Relaxed structures from a DFT study of these cases:
- an O vacancy with added H near the interface of amorphous ZrO2 on amorphous Al2O3
- an O vacancy near the interface of amorphous ZrO2 on amorphous Al2O3

They can include metastable forms and reference structures, such as a clean host or a free molecule. Learned potentials proposed many of the starting structures, and made any amorphous part.

A periodic cell (Al52HO157Zr40, charge +1), relaxed in r2SCAN:
250
Lattice="11 0 0 0 11 0 0 0 23.5601" pbc="T T T"
Al 3.316 7.062 0.033
O 0.73 4.448 0.126
Zr 0.06 6.494 0.204
Zr 4.616 2.227 0.431
O 7.12 7.227 0.442
Zr 1.131 9.414 0.391
O 9.636 3.045 0.491
O 3.757 5.332 0.507
O 2.326 0.091 0.567
Zr 8.12 1.777 0.815
Zr 4.496 9.94 1.006
O 10.113 8.239 1.08
Zr 8.049 8.875 1.084
O 1.694 7.492 1.234
O 8.626 10.918 1.336
O 4.401 7.708 1.384
O 7.45 4.954 1.553
O 0.874 1.891 1.661
O 6.324 9.799 1.747
Zr 5.36 5.748 1.873
O 4.334 1.047 1.988
O 5.013 3.637 1.999
O 10.243 5.8 2.101
Zr 0.019 3.744 2.169
O 0.806 9.758 2.4
O 6.952 1.59 2.552
O 3.371 9.827 2.681
Zr 2.115 0.553 2.771
O 1.631 4.282 3.075
Zr 10.671 8.03 3.084
O 8.509 8.954 3.13
Zr 3.014 7.898 3.246
O 6.687 6.703 3.331
Zr 8.298 5.326 3.377
O 3.971 6.108 3.379
Zr 7.411 10.778 3.462
Zr 5.191 2.362 3.6
O 9.494 3.567 3.56
O 1.294 7.026 3.886
O 3.333 1.533 4.142
O 9.078 0.72 4.192
O 6.949 3.917 4.206
O 9.404 6.939 4.385
O 0.99 0.738 4.454
O 6.06 9.574 4.468
Zr 2.654 4.991 4.616
O 4.399 3.888 4.703
Zr 7.466 7.947 4.878
Zr 8.362 2.492 5.028
O 10.93 8.949 4.972
O 6.507 1.413 5.103
O 3.466 8.401 5.148
Zr 10.422 10.831 5.522
O 1.811 3.403 5.661
O 7.518 5.986 5.691
O 8.498 9.65 5.66
Zr 2.344 1.42 5.989
Zr 5.822 4.757 5.979
Zr 10.89 7.154 6.106
O 1.6 5.935 6.179
Zr 4.777 9.475 6.178
O 10.048 1.968 6.278
O 10.2 5.172 6.3
O 4.148 0.453 6.394
O 4.157 5.915 6.457
O 7.709 3.465 6.713
O 6.503 8.339 6.669
O 1.301 10.873 6.767
O 4.875 3.284 7.209
Zr 0.757 4.14 7.246
Zr 5.772 1.461 7.516
Zr 8.495 5.255 7.536
O 1.112 8.111 7.465
O 7.8 0.841 7.645
O 9.385 7.329 7.649
Zr 7.823 9.727 7.587
O 9.94 10.488 7.596
Zr 2.888 6.927 7.687
O 1.603 2.338 7.959
O 6.432 5.342 7.955
O 3.762 8.774 7.978
O 5.841 10.387 7.977
Zr 9.575 1.647 8.26
O 10.024 3.768 8.447
Zr 0.76 9.901 8.461
O 1.551 5.486 8.568
Zr 5.116 4.29 9.037
O 4.072 1.095 9.071
O 6.211 2.493 9.252
O 4.101 6.111 9.471
O 8.392 9.312 9.498
O 0.023 0.79 9.555
O 8.574 5.612 9.571
Zr 4.327 10.081 9.575
O 3.246 3.659 9.798
O 2.199 10.495 9.817
Zr 2.22 1.81 9.881
Zr 9.464 7.473 9.922
O 0.065 8.736 10.033
O 8.943 2.215 10.128
O 5.774 8.537 10.207
O 2.302 7.443 10.359
Zr 2.173 5.349 10.511
Zr 9.583 4.113 10.645
O 0.845 3.75 10.692
O 5.812 0 10.779
Zr 5.463 1.947 11.097
O 5.572 4.107 11.082
O 10.604 6.106 11.13
Zr 4.452 7.345 11.167
Zr 7.292 9.671 11.199
Zr 10.144 0.929 11.465
O 3.669 9.209 11.46
O 3.582 1.662 11.607
O 8.447 7.871 11.602
Zr 1.545 9.003 11.577
O 1.199 1.498 11.906
O 8.206 0.396 11.955
O 8.216 4.537 12.184
O 10.122 2.813 12.287
Al 6.486 4.877 12.301
O 3.22 5.909 12.252
O 6.147 6.611 12.251
O 10.863 10.114 12.274
Al 0.838 3.261 12.431
O 6.38 2.119 12.926
Al 10.734 6.362 12.904
O 1.116 7.522 13.028
Al 2.607 1.324 13.128
Al 7.549 7.394 13.122
O 6.995 9.149 13.167
O 0.558 4.846 13.286
O 2.079 10.419 13.334
Al 8.065 1.404 13.515
O 2.236 3.104 13.594
O 9.074 6.394 13.765
Al 2.708 6.653 13.827
O 9.787 0.777 13.869
Al 0.283 10.72 13.944
O 4.118 0.681 13.976
O 3.695 8.166 13.961
Al 8.359 4.581 14.137
O 6.566 4.651 14.064
Al 3.59 9.951 14.299
Al 5.551 1.552 14.413
O 8.65 2.857 14.47
O 7.008 0.549 14.739
O 1.007 1.295 14.848
O 4.297 5.9 14.786
Al 6.929 9.783 14.817
Al 1.489 4.201 14.851
O 6.782 7.329 14.894
Al 10.241 2.134 15.078
Al 4.949 7.579 15.159
Al 5.338 4.635 15.311
O 1.814 5.991 15.255
O 5.259 9.536 15.359
O 5.167 2.863 15.552
O 10.866 3.811 15.582
O 8.385 9.21 15.68
O 0.135 10.119 15.652
O 2.921 10.223 15.896
O 8.391 5.098 15.988
Al 8.201 7.374 16.017
Al 1.535 0.234 16.213
O 9.741 1.218 16.535
O 2.408 3.917 16.46
O 9.871 7.001 16.5
Al 9.512 10.338 16.54
Al 10.159 5.129 16.632
O 4.387 7.612 16.837
Al 2.257 5.652 16.979
Al 4.342 10.111 17.043
O 5.77 4.938 17.079
O 4.964 0.74 17.313
Al 5.391 2.369 17.28
O 7.163 2.79 17.542
Al 7.514 4.601 17.46
H 1.403 7.909 17.544
O 2.082 1.198 17.598
O 7.378 7.26 17.612
Al 8.498 1.614 17.701
O 0.586 5.746 17.671
O 8.018 10.938 17.738
Al 2.415 2.883 17.878
Al 10.662 7.705 17.891
Al 5.671 7.721 17.983
O 10.209 9.486 17.956
O 9.673 4.271 18.145
O 5.587 9.436 18.212
O 2.952 9.887 18.34
O 4.206 3.197 18.443
O 3.167 5.654 18.483
Al 4.826 5.099 18.646
Al 2.188 8.464 18.878
Al 6.973 10.207 18.917
O 1.138 3.373 19.049
Al 0.163 4.839 19.234
O 7.676 5.121 19.165
O 9.117 1.983 19.291
Al 2.677 0.287 19.386
O 5.522 6.668 19.363
Al 7.916 6.961 19.394
O 9.756 7.08 19.402
Al 10.658 10.251 19.499
Al 8.788 3.77 19.721
O 7.659 8.809 19.737
O 0.882 0.449 19.794
O 0.668 8.801 19.791
O 2.784 1.902 20.15
O 0.989 6.096 20.241
O 3.019 7.824 20.228
O 6.687 0.393 20.256
O 5.289 4.442 20.334
Al 1.01 2.15 20.359
Al 3.952 3.175 20.444
O 9.437 10.739 20.62
Al 8.241 1.246 20.698
O 10.21 4.18 20.72
Al 10.976 7.449 20.694
O 3.734 10.533 20.722
Al 2.667 6.163 20.9
O 7.757 3.003 20.956
Al 5.769 6.057 21.154
O 7.376 6.891 21.189
O 2.923 4.393 21.291
Al 5.245 0.238 21.412
Al 3.982 8.778 21.401
O 5.011 2.195 21.498
Al 7.259 8.635 21.454
O 5.667 9.315 21.716
Al 6.337 3.394 21.813
O 4.372 6.887 21.922
O 0.475 2.349 22.045
O 0.032 8.016 22.333
Al 9.486 10.637 22.394
O 8.447 1.039 22.466
Al 10.353 3.806 22.54
O 6.392 5.009 22.526
O 1.975 6.279 22.604
O 8.399 9.274 22.621
O 9.431 5.459 22.915
O 3.116 8.866 23.03
Al 2.483 4.482 23.08
O 0.061 10.924 23.082
O 5.059 0.337 23.187
O 2.74 2.704 23.401
Al 1.257 1.467 23.492
O 6.548 2.652 23.456
Al 7.748 5.672 23.468

A periodic cell (Al52HO157Zr40, charge +2, net moment 1 μB), relaxed in r2SCAN:
250
Lattice="11 0 0 0 11 0 0 0 23.5601" pbc="T T T"
O 6.565 2.581 -0.001
Al 3.299 7.074 0.137
O 0.719 4.43 0.157
Zr 0.052 6.488 0.234
Zr 4.602 2.177 0.449
Zr 1.119 9.419 0.376
O 9.629 3.049 0.496
O 7.112 7.195 0.452
O 2.341 0.087 0.608
O 3.766 5.33 0.572
Zr 8.181 1.72 0.852
O 8.858 10.838 0.938
Zr 8.029 8.877 1.049
O 10.093 8.222 1.064
Zr 4.502 9.942 1.064
O 1.689 7.504 1.307
O 4.412 7.726 1.447
O 7.435 4.927 1.597
O 0.845 1.876 1.672
O 6.383 9.885 1.748
Zr 5.353 5.728 1.928
O 4.391 0.99 2.006
O 5.011 3.593 2.014
O 10.216 5.786 2.12
Zr 0.028 3.74 2.182
O 0.763 9.786 2.4
O 7.036 1.497 2.586
O 3.352 9.812 2.736
Zr 2.091 0.541 2.785
O 1.641 4.298 3.071
Zr 10.632 8.083 3.075
O 8.499 8.995 3.103
Zr 2.981 7.894 3.314
Zr 8.318 5.315 3.399
O 3.952 6.103 3.415
O 6.677 6.689 3.354
Zr 5.217 2.323 3.598
O 9.503 3.567 3.579
Zr 7.359 10.721 3.65
O 1.223 7.08 3.95
O 9.104 0.727 4.142
O 3.337 1.522 4.132
O 6.94 3.874 4.202
O 9.374 6.961 4.38
O 0.989 0.746 4.469
O 5.967 9.468 4.475
Zr 2.68 4.936 4.637
O 4.413 3.837 4.712
Zr 7.446 7.899 4.894
Zr 8.367 2.475 5.008
O 10.852 8.976 4.986
O 6.527 1.33 5.101
O 3.41 8.335 5.245
Zr 10.406 10.86 5.512
O 8.366 9.758 5.59
O 1.795 3.373 5.658
O 7.526 5.943 5.673
Zr 2.357 1.405 5.995
Zr 5.838 4.705 5.987
Zr 10.922 7.148 6.059
O 1.62 5.906 6.166
Zr 4.758 9.436 6.222
O 10.025 1.957 6.273
O 10.213 5.183 6.29
O 4.155 0.418 6.38
O 4.171 5.864 6.465
O 7.721 3.45 6.703
O 6.513 8.298 6.689
O 1.3 10.875 6.774
O 4.878 3.257 7.219
Zr 0.762 4.14 7.249
O 1.106 8.097 7.447
Zr 8.51 5.26 7.526
Zr 5.743 1.429 7.558
O 9.351 7.354 7.614
Zr 7.815 9.712 7.582
O 9.915 10.469 7.562
O 7.77 0.828 7.687
Zr 2.894 6.913 7.653
O 1.608 2.343 7.959
O 6.446 5.32 7.951
O 3.75 8.753 8.014
O 5.83 10.347 7.988
Zr 9.539 1.657 8.256
O 10.025 3.778 8.433
Zr 0.736 9.889 8.446
O 1.569 5.489 8.563
O 4.04 1.067 9.026
Zr 5.119 4.296 9.043
O 6.182 2.481 9.275
O 10.985 0.784 9.53
O 4.101 6.113 9.484
O 8.393 9.34 9.501
O 8.579 5.622 9.561
Zr 4.305 10.076 9.596
O 3.255 3.649 9.815
O 2.17 10.486 9.822
Zr 2.219 1.8 9.863
Zr 9.447 7.488 9.916
O 0.061 8.732 10.027
O 8.921 2.251 10.115
O 5.761 8.546 10.226
O 2.298 7.439 10.402
Zr 2.187 5.351 10.51
Zr 9.593 4.14 10.638
O 0.821 3.785 10.681
O 5.794 0.022 10.773
Zr 5.472 1.968 11.13
O 5.619 4.135 11.083
O 10.583 6.145 11.145
Zr 4.44 7.352 11.182
Zr 7.281 9.697 11.187
Zr 10.123 0.934 11.442
O 3.656 9.222 11.478
O 3.58 1.65 11.584
O 8.415 7.88 11.584
Zr 1.532 9.009 11.574
O 1.184 1.513 11.876
O 8.186 0.43 11.952
O 8.268 4.638 12.223
O 10.094 2.809 12.263
Al 6.52 4.92 12.304
O 3.221 5.892 12.272
O 6.13 6.644 12.284
O 10.843 10.122 12.267
Al 0.807 3.269 12.407
O 6.389 2.171 12.944
Al 10.732 6.388 12.917
Al 2.599 1.338 13.1
Al 7.539 7.444 13.122
O 1.125 7.521 13.058
O 7.004 9.186 13.158
O 0.476 4.825 13.295
O 2.065 10.452 13.321
Al 8.069 1.443 13.517
O 2.221 3.114 13.552
O 9.083 6.542 13.848
Al 2.7 6.648 13.834
O 9.781 0.807 13.868
Al 0.262 10.742 13.927
O 4.112 0.726 13.966
O 3.667 8.184 13.963
Al 8.395 4.624 14.144
O 6.604 4.713 14.07
Al 3.582 9.985 14.266
Al 5.55 1.589 14.423
O 8.656 2.899 14.476
O 7.012 0.583 14.741
Al 1.461 4.123 14.842
O 4.3 5.959 14.835
Al 6.962 9.809 14.809
O 1.006 1.328 14.85
O 6.789 7.396 14.936
Al 10.242 2.17 15.077
Al 4.956 7.636 15.115
O 1.815 5.889 15.234
Al 5.376 4.697 15.302
O 5.259 9.596 15.279
O 5.184 2.929 15.54
O 10.852 3.84 15.618
O 0.123 10.132 15.629
O 8.422 9.231 15.662
Al 8.387 7.336 15.9
O 2.933 10.243 15.88
O 8.47 5.225 15.956
Al 1.511 0.208 16.18
O 9.779 1.273 16.53
O 2.35 3.77 16.523
Al 9.501 10.407 16.526
O 10.027 7.092 16.608
Al 10.217 5.204 16.679
Al 2.165 5.495 16.927
O 4.486 7.778 16.853
O 5.839 5.051 17.033
Al 4.418 10.174 16.955
O 4.875 0.844 17.308
Al 5.408 2.452 17.27
Al 7.59 4.693 17.448
O 7.186 2.874 17.508
O 7.589 7.19 17.578
H 1.919 8.448 17.571
O 8.019 0.051 17.686
O 2.05 1.015 17.657
Al 8.535 1.706 17.68
O 0.633 5.699 17.761
Al 6.001 7.848 17.776
Al 2.427 2.719 17.983
O 5.815 9.547 17.978
O 10.132 9.623 17.977
O 9.579 4.332 18.136
Al 10.594 7.883 18.114
O 3.236 5.947 18.218
O 3.223 9.587 18.335
O 4.226 3.346 18.402
Al 3.528 7.765 18.548
Al 4.862 5.227 18.557
Al 7.082 10.265 18.897
O 1.085 3.31 19.08
O 5.3 6.982 19.131
O 7.566 5.144 19.186
Al 2.69 0.087 19.309
O 9.131 2.019 19.284
Al 0.132 4.806 19.307
Al 7.962 6.925 19.426
O 9.741 6.947 19.498
O 0.517 8.643 19.599
Al 10.673 10.211 19.586
Al 8.712 3.789 19.723
O 7.682 8.796 19.673
O 0.973 0.33 19.906
O 2.873 1.895 19.934
O 2.976 7.757 20.247
O 6.696 0.376 20.262
O 5.135 4.691 20.256
Al 1.094 2.058 20.375
Al 3.979 3.244 20.415
O 0.997 5.976 20.367
Al 8.276 1.242 20.675
O 10.115 4.174 20.745
Al 0.048 7.408 20.709
O 3.711 10.509 20.709
O 9.446 10.761 20.692
O 7.646 2.981 20.865
Al 2.637 6.16 21.059
O 7.24 6.905 21.126
Al 5.718 6.029 21.304
Al 5.238 0.187 21.389
O 2.911 4.366 21.36
Al 7.222 8.652 21.386
Al 3.915 8.762 21.423
O 5.001 2.279 21.522
O 5.624 9.297 21.659
O 0.531 2.361 22.034
Al 6.411 3.29 21.961
O 4.343 6.885 22.01
O 0.123 8.015 22.346
O 8.448 1.159 22.429
Al 10.364 3.792 22.538
O 6.422 4.944 22.555
O 8.354 9.236 22.562
Al 9.409 10.687 22.565
O 1.975 6.263 22.722
O 9.428 5.467 22.939
O 0.116 10.933 23.028
O 3.102 8.863 23.071
O 5.014 0.306 23.158
Al 2.485 4.455 23.155
Al 1.247 1.443 23.503
O 2.734 2.685 23.467
Al 7.764 5.637 23.539

A periodic cell (Al52HO157Zr40, charge +3), relaxed in r2SCAN:
250
Lattice="11 0 0 0 11 0 0 0 23.5601" pbc="T T T"
Al 7.795 5.616 0
O 0.728 4.419 0.139
Al 3.277 7.088 0.145
Zr 0.065 6.477 0.269
Zr 4.614 2.192 0.447
O 9.627 3.028 0.445
Zr 1.117 9.432 0.384
O 3.788 5.347 0.535
O 7.091 7.162 0.458
O 2.348 0.091 0.599
Zr 8.199 1.675 0.812
O 8.889 10.8 0.898
Zr 8.022 8.861 1.029
O 10.086 8.209 1.075
Zr 4.507 9.958 1.055
O 1.703 7.509 1.301
O 4.416 7.741 1.431
O 0.849 1.875 1.642
O 7.454 4.918 1.611
O 6.392 9.89 1.725
Zr 5.373 5.755 1.917
O 4.393 1.002 1.998
O 5.024 3.609 2.005
O 10.217 5.76 2.109
Zr 0.026 3.723 2.175
O 0.757 9.807 2.392
O 7.053 1.492 2.547
O 3.349 9.821 2.728
Zr 2.103 0.56 2.775
O 1.637 4.291 3.062
Zr 10.613 8.129 3.083
O 8.495 8.999 3.09
Zr 2.983 7.908 3.324
Zr 8.327 5.315 3.409
O 3.947 6.113 3.395
O 6.68 6.694 3.352
Zr 5.237 2.334 3.587
O 9.512 3.569 3.583
Zr 7.362 10.733 3.64
O 1.209 7.114 3.948
O 9.115 0.742 4.124
O 3.355 1.528 4.128
O 6.946 3.875 4.206
O 9.379 6.972 4.377
O 0.995 0.775 4.453
O 5.963 9.477 4.463
Zr 2.693 4.928 4.62
O 4.421 3.837 4.715
Zr 7.444 7.912 4.892
Zr 8.371 2.478 5.006
O 10.846 9.003 4.987
O 6.543 1.327 5.062
O 3.414 8.343 5.258
Zr 10.412 10.891 5.501
O 8.364 9.782 5.574
O 1.799 3.384 5.659
O 7.529 5.953 5.672
Zr 2.37 1.424 5.985
Zr 5.842 4.71 5.995
Zr 10.948 7.153 6.028
O 1.639 5.914 6.144
Zr 4.765 9.464 6.218
O 10.023 1.969 6.279
O 10.226 5.193 6.292
O 4.163 0.448 6.402
O 4.185 5.88 6.452
O 7.726 3.461 6.707
O 6.513 8.327 6.684
O 1.31 10.893 6.753
O 4.883 3.282 7.248
Zr 0.774 4.155 7.252
O 1.111 8.115 7.423
Zr 8.513 5.255 7.517
Zr 5.728 1.455 7.614
Zr 2.909 6.935 7.62
O 9.359 7.358 7.608
Zr 7.81 9.758 7.565
O 9.917 10.502 7.554
O 7.76 0.866 7.697
O 1.611 2.358 7.973
O 6.449 5.336 7.954
O 3.748 8.773 8.008
O 5.827 10.362 8.003
Zr 9.54 1.683 8.267
O 10.04 3.793 8.448
Zr 0.739 9.918 8.418
O 1.567 5.532 8.55
O 4.044 1.087 9.071
Zr 5.136 4.331 9.074
O 6.173 2.505 9.32
O 10.976 0.808 9.546
O 4.105 6.136 9.518
O 8.381 9.386 9.474
O 8.569 5.618 9.553
Zr 4.297 10.084 9.597
O 3.258 3.658 9.815
Zr 9.477 7.507 9.81
O 2.159 10.513 9.811
Zr 2.203 1.809 9.886
O 0.072 8.739 9.984
O 8.922 2.285 10.14
O 5.731 8.541 10.273
Zr 2.209 5.356 10.487
O 2.309 7.463 10.452
O 0.793 3.846 10.713
Zr 9.583 4.183 10.653
O 5.784 0.033 10.791
O 5.618 4.142 11.128
Zr 5.422 1.975 11.166
O 10.508 6.188 11.165
Zr 7.275 9.71 11.171
Zr 4.383 7.403 11.254
O 8.378 7.878 11.424
Zr 10.106 0.98 11.462
O 3.642 9.29 11.478
O 3.528 1.686 11.627
Zr 1.51 9.049 11.555
O 1.138 1.571 11.904
O 8.178 0.407 11.966
O 10.812 10.126 12.226
O 10.053 2.87 12.309
O 8.246 4.734 12.35
O 3.158 5.861 12.275
Al 0.762 3.347 12.443
Al 6.466 4.936 12.372
O 6.098 6.657 12.389
Al 10.656 6.461 12.933
Al 7.628 7.43 12.912
O 6.367 2.107 12.981
O 1.058 7.561 13.056
Al 2.517 1.387 13.162
O 7.062 9.09 13.189
O 2.026 10.432 13.288
O 0.399 4.904 13.356
Al 8.03 1.314 13.563
O 2.174 3.189 13.579
Al 2.563 6.645 13.791
O 3.578 8.149 13.839
O 9.792 0.767 13.857
O 9.019 6.837 13.898
Al 0.251 10.683 13.907
O 4.029 0.761 13.996
O 6.516 4.646 14.12
Al 8.273 4.41 14.187
Al 3.54 9.986 14.219
Al 5.515 1.531 14.456
O 8.607 2.75 14.544
O 6.96 0.479 14.771
O 1.049 1.292 14.787
O 4.221 5.913 14.811
Al 1.448 4.178 14.88
Al 6.921 9.687 14.863
Al 4.796 7.619 15.037
Al 10.266 2.102 15.069
O 5.153 9.581 15.114
Al 5.273 4.645 15.332
O 1.752 5.951 15.277
O 6.593 7.489 15.385
O 5.157 2.867 15.601
O 10.872 3.769 15.637
O 0.146 10.113 15.627
Al 8.471 7.318 15.747
O 8.461 9.198 15.663
O 8.507 5.147 15.854
O 2.917 10.199 15.863
Al 1.536 0.204 16.156
O 9.858 1.219 16.545
O 10.082 7.018 16.456
O 2.361 3.867 16.556
Al 10.235 5.166 16.613
Al 9.553 10.329 16.564
O 4.314 7.79 16.753
Al 4.441 10.094 16.896
O 5.844 5.11 16.996
Al 2.195 5.591 16.961
Al 5.473 2.383 17.314
Al 6.107 7.634 17.273
O 4.986 0.746 17.393
Al 7.617 4.809 17.43
O 7.238 2.891 17.495
O 7.749 6.984 17.543
O 2.134 1.059 17.591
O 6.005 9.375 17.609
O 8.143 0.003 17.726
Al 8.58 1.689 17.654
O 0.632 5.861 17.808
Al 2.468 2.758 17.972
Al 10.563 7.652 18.032
O 10.254 9.44 17.983
O 9.616 4.409 18.129
O 3.258 5.993 18.286
O 3.364 9.607 18.345
O 4.289 3.354 18.393
Al 3.771 7.823 18.517
Al 4.907 5.254 18.552
Al 7.023 10.186 18.763
O 5.437 7.029 18.89
O 1.097 3.325 19.051
Al 2.811 0.116 19.235
O 7.544 5.105 19.206
O 9.18 2.019 19.259
Al 0.135 4.799 19.31
Al 7.844 6.936 19.389
O 9.684 7.012 19.515
Al 10.729 10.179 19.547
O 7.653 8.793 19.633
Al 8.702 3.773 19.698
O 0.653 8.567 19.702
O 1.042 0.293 19.807
O 2.9 1.922 19.887
H 1.669 8.434 19.877
O 6.687 0.324 20.169
O 2.964 7.837 20.192
Al 1.116 2.03 20.323
O 5.113 4.764 20.26
Al 4.001 3.272 20.402
O 0.971 5.993 20.381
Al 8.284 1.181 20.606
O 10.105 4.183 20.726
O 3.716 10.547 20.729
O 9.507 10.713 20.654
O 7.654 2.925 20.827
Al 10.903 7.319 20.785
Al 2.642 6.171 21.039
O 7.186 6.919 21.112
O 2.904 4.377 21.338
Al 7.215 8.671 21.342
Al 5.263 0.21 21.372
Al 5.723 6.002 21.391
Al 3.926 8.813 21.437
O 5.026 2.292 21.491
O 5.629 9.316 21.667
O 4.311 6.906 21.939
O 0.552 2.347 21.983
Al 6.46 3.249 21.959
O 8.414 1.085 22.373
O 0.089 8.006 22.362
Al 10.382 3.785 22.511
O 8.364 9.196 22.532
Al 9.425 10.646 22.531
O 6.463 4.904 22.568
O 1.974 6.274 22.707
O 9.448 5.481 22.918
O 0.134 10.926 22.99
O 5.019 0.323 23.146
Al 2.494 4.461 23.136
O 3.093 8.87 23.06
O 2.748 2.69 23.443
Al 1.265 1.445 23.472
O 6.584 2.555 23.553
